Calculated properties

Within r²SCAN+U, LiMoF4 (P21/c) is found to have an electron density of states mass of 4.4 m_e, an effective density of conduction states at 300 K of 2.3e+20 per cm³, a distance to the next conduction band of its spin of 0.32 eV, a hole mass of 12 m_e, a hole density of states mass of 11 m_e and an effective density of valence states at 300 K of 9.5e+20 per cm³.
Ag2FeF5 (Immm) was studied in r²SCAN+U, where its electron density of states mass equals 5.5 m_e, its effective density of conduction states at 300 K equals 3.2e+20 per cm³, its distance to the next conduction band of its spin equals 0.00 eV, its hole mass equals 4.5 m_e, its hole density of states mass equals 5.5 m_e and its effective density of valence states at 300 K equals 3.2e+20 per cm³.
Within r²SCAN+rVV10, NaCeTeSe (R3m) is found to have an electron density of states mass of 22 m_e, an effective density of conduction states at 300 K of 2.5e+21 per cm³, a distance to the next conduction band of its spin of 0.00 eV, a hole density of states mass of 28 m_e, an effective density of valence states at 300 K of 3.8e+21 per cm³ and a distance to the next valence band of its spin of 0.96 eV.
Si2H2S3 (P-421c) was studied in r²SCAN+rVV10, where its electron density of states mass equals 0.91 m_e, its effective density of conduction states at 300 K equals 2.2e+19 per cm³, its distance to the next conduction band equals 0.27 eV, its hole mass equals 3.0 m_e, its hole density of states mass equals 5.1 m_e and its effective density of valence states at 300 K equals 2.9e+20 per cm³.
Within r²SCAN+U, Li4TaVO6 (C2) is found to have an electron density of states mass of 3.6 m_e, an effective density of conduction states at 300 K of 1.7e+20 per cm³, a distance to the next conduction band of its spin of 0.90 eV, a hole mass of 23 m_e, a hole density of states mass of 20 m_e and an effective density of valence states at 300 K of 2.2e+21 per cm³.
Within r2SCAN, LaSiAs3 (Pna21) is found to have an electron density of states mass of 1.0 m_e, an effective density of conduction states at 300 K of 2.6e+19 per cm³, a distance to the next conduction band of 0.00 eV, a hole mass of 0.68 m_e, a hole density of states mass of 1.3 m_e and an effective density of valence states at 300 K of 3.9e+19 per cm³.
PbAuO2 (P-1) was studied in r2SCAN, where its electron density of states mass equals 0.93 m_e, its effective density of conduction states at 300 K equals 2.3e+19 per cm³, its distance to the next conduction band equals 2.49 eV, its hole mass equals 0.79 m_e, its hole density of states mass equals 0.96 m_e and its effective density of valence states at 300 K equals 2.3e+19 per cm³.
Within r2SCAN, NaTlMg2F6 (P4/mmm) is found to have an electron density of states mass of 1.6 m_e, an effective density of conduction states at 300 K of 4.9e+19 per cm³, a distance to the next conduction band of 1.63 eV, a hole mass of 1.4 m_e, a hole density of states mass of 4.6 m_e and an effective density of valence states at 300 K of 2.5e+20 per cm³.
Within r²SCAN+rVV10, Rb2Ce2ZrSe6 (C2/m) is found to have an electron density of states mass of 1.3 m_e, an effective density of conduction states at 300 K of 3.7e+19 per cm³, a distance to the next conduction band of its spin of 0.16 eV, a hole density of states mass of 33 m_e, an effective density of valence states at 300 K of 4.7e+21 per cm³ and a distance to the next valence band of its spin of 1.47 eV.
C8H8Br2 (P21/c) was studied in r²SCAN+rVV10, where its electron density of states mass equals 1.2 m_e, its effective density of conduction states at 300 K equals 3.4e+19 per cm³, its distance to the next conduction band equals 0.23 eV, its hole mass equals 5.7 m_e, its hole density of states mass equals 10 m_e and its effective density of valence states at 300 K equals 8e+20 per cm³.
Within r²SCAN+rVV10, BSe2 (P21/c) is found to have an electron density of states mass of 5.5 m_e, an effective density of conduction states at 300 K of 3.2e+20 per cm³, a distance to the next conduction band of 0.00 eV, a hole mass of 2.7 m_e, a hole density of states mass of 3.6 m_e and an effective density of valence states at 300 K of 1.7e+20 per cm³.
Li2MnUCl8 (P2/m) was studied in r²SCAN+U+rVV10, where its electron density of states mass equals 11 m_e, its effective density of conduction states at 300 K equals 8.6e+20 per cm³, its distance to the next conduction band of its spin equals 0.04 eV, its hole mass equals 31 m_e, its hole density of states mass equals 11 m_e and its effective density of valence states at 300 K equals 8.5e+20 per cm³.
CaMnOSe (Pnma) was studied in r2SCAN, where its electron density of states mass equals 0.50 m_e, its effective density of conduction states at 300 K equals 8.8e+18 per cm³, its distance to the next conduction band of its spin equals 0.04 eV, its hole mass equals 3.4 m_e, its hole density of states mass equals 6.0 m_e and its effective density of valence states at 300 K equals 3.6e+20 per cm³.
Within r2SCAN, LaBO3 (Ama2) is found to have an electron density of states mass of 1.2 m_e, an effective density of conduction states at 300 K of 3.3e+19 per cm³, a distance to the next conduction band of 0.16 eV, a hole mass of 1.2 m_e, a hole density of states mass of 2.0 m_e and an effective density of valence states at 300 K of 7.1e+19 per cm³.
Nb2Ru3Sn2 (R3m) was studied in r2SCAN, where its electron density of states mass equals 0.68 m_e, its effective density of conduction states at 300 K equals 1.4e+19 per cm³, its distance to the next conduction band equals 0.75 eV, its hole mass equals 0.76 m_e, its hole density of states mass equals 1.3 m_e and its effective density of valence states at 300 K equals 3.9e+19 per cm³.
Pm2ScRhO6 (P21/c) was studied in r2SCAN, where its electron density of states mass equals 2.4 m_e, its effective density of conduction states at 300 K equals 9.2e+19 per cm³, its distance to the next conduction band equals 0.00 eV, its hole mass equals 3.7 m_e, its hole density of states mass equals 4.7 m_e and its effective density of valence states at 300 K equals 2.5e+20 per cm³.
Ta3O7F (Cmmm) was studied in r2SCAN, where its electron density of states mass equals 1.2 m_e, its effective density of conduction states at 300 K equals 3.4e+19 per cm³, its distance to the next conduction band equals 0.21 eV, its hole mass equals 2.3 m_e, its hole density of states mass equals 4.0 m_e and its effective density of valence states at 300 K equals 2e+20 per cm³.
Within r2SCAN, Bi2MgTiO6 (R3) is found to have an electron density of states mass of 1.3 m_e, an effective density of conduction states at 300 K of 3.6e+19 per cm³, a distance to the next conduction band of 0.38 eV, a hole mass of 3.0 m_e, a hole density of states mass of 13 m_e and an effective density of valence states at 300 K of 1.2e+21 per cm³.
Within r2SCAN, NaCrNpO6 (C2/c) is found to have an electron density of states mass of 16 m_e, an effective density of conduction states at 300 K of 1.6e+21 per cm³, a distance to the next conduction band of its spin of 0.00 eV, a distance to the conduction bottom of the other spin of 0.15 eV, a hole mass of 5.0 m_e and a hole density of states mass of 3.7 m_e.
Ag4InF7 (P-1) was studied in r2SCAN, where its electron density of states mass equals 0.60 m_e, its effective density of conduction states at 300 K equals 1.2e+19 per cm³, its distance to the next conduction band equals 2.42 eV, its hole mass equals 6.7 m_e, its hole density of states mass equals 9.8 m_e and its effective density of valence states at 300 K equals 7.7e+20 per cm³.
C15H11N3O4S (P21) was studied in r²SCAN+rVV10, where its electron density of states mass equals 4.1 m_e, its effective density of conduction states at 300 K equals 2.1e+20 per cm³, its distance to the next conduction band equals 0.00 eV, its hole mass equals 3.5 m_e, its hole density of states mass equals 3.4 m_e and its effective density of valence states at 300 K equals 1.6e+20 per cm³.
Within r²SCAN+rVV10, CsRb2CdBr5 (I4/mcm) is found to have an electron density of states mass of 0.47 m_e, an effective density of conduction states at 300 K of 8.1e+18 per cm³, a distance to the next conduction band of 0.95 eV, a hole mass of 4.7 m_e, a hole density of states mass of 3.8 m_e and an effective density of valence states at 300 K of 1.8e+20 per cm³.
Within r2SCAN, beta-CuSCN (P63mc) is found to have an electron density of states mass of 2.2 m_e, an effective density of conduction states at 300 K of 8.4e+19 per cm³, a distance to the next conduction band of 0.60 eV, a hole mass of 1.1 m_e, a hole density of states mass of 1.7 m_e and an effective density of valence states at 300 K of 5.6e+19 per cm³.
Within r2SCAN, YbWN3 (C2/c) is found to have an electron density of states mass of 11 m_e, an effective density of conduction states at 300 K of 9.1e+20 per cm³, a distance to the next conduction band of its spin of 0.00 eV, a hole mass of 2.2 m_e, a hole density of states mass of 2.7 m_e and an effective density of valence states at 300 K of 1.1e+20 per cm³.
HoCrO4Br (C2/m) was studied in r2SCAN, where its electron density of states mass equals 8.6 m_e, its effective density of conduction states at 300 K equals 6.3e+20 per cm³, its distance to the next conduction band equals 0.01 eV, its hole mass equals 0.94 m_e, its hole density of states mass equals 6.7 m_e and its effective density of valence states at 300 K equals 4.4e+20 per cm³.
Ra2Cu(PO4)2 (C2/m) was studied in r2SCAN, where its electron density of states mass equals 13 m_e, its effective density of conduction states at 300 K equals 1.2e+21 per cm³, its distance to the next conduction band of its spin equals 2.35 eV, its hole mass equals 21 m_e, its hole density of states mass equals 12 m_e and its effective density of valence states at 300 K equals 1e+21 per cm³.
Within r²SCAN+U+rVV10, RbTlFeBr4 (P21) is found to have an electron density of states mass of 11 m_e, an effective density of conduction states at 300 K of 8.9e+20 per cm³, a distance to the next conduction band of its spin of 0.23 eV, a hole mass of 6.6 m_e, a hole density of states mass of 5.4 m_e and an effective density of valence states at 300 K of 3.1e+20 per cm³.
CsLiCaCl4 (P21/m) was studied in r²SCAN+rVV10, where its electron density of states mass equals 0.53 m_e, its effective density of conduction states at 300 K equals 9.6e+18 per cm³, its distance to the next conduction band equals 0.64 eV, its hole mass equals 2.5 m_e, its hole density of states mass equals 4.9 m_e and its effective density of valence states at 300 K equals 2.7e+20 per cm³.
NaCaBeSi2O6F (P212121) was studied in r2SCAN, where its electron density of states mass equals 0.50 m_e, its effective density of conduction states at 300 K equals 9e+18 per cm³, its distance to the next conduction band equals 1.31 eV, its hole mass equals 9.2 m_e, its hole density of states mass equals 15 m_e and its effective density of valence states at 300 K equals 1.5e+21 per cm³.
Within r²SCAN+U, Bi6CoO8(SO4)2 (C2) is found to have an electron density of states mass of 0.94 m_e, an effective density of conduction states at 300 K of 2.3e+19 per cm³, a distance to the next conduction band of its spin of 0.11 eV, a distance to the conduction bottom of the other spin of 0.03 eV, a hole mass of 6.3 m_e and a hole density of states mass of 5.4 m_e.
Within r²SCAN+rVV10, C14H20CuN10O8 (P-1) is found to have an electron density of states mass of 15 m_e, an effective density of conduction states at 300 K of 1.4e+21 per cm³, a distance to the next conduction band of its spin of 1.87 eV, a distance to the conduction bottom of the other spin of 1.87 eV, a hole mass of 13 m_e and a hole density of states mass of 7.4 m_e.
Within r²SCAN+rVV10, C2HN3PbS (Pbca) is found to have an electron density of states mass of 0.62 m_e, an effective density of conduction states at 300 K of 1.2e+19 per cm³, a distance to the next conduction band of 0.03 eV, a hole mass of 0.70 m_e, a hole density of states mass of 1.7 m_e and an effective density of valence states at 300 K of 5.4e+19 per cm³.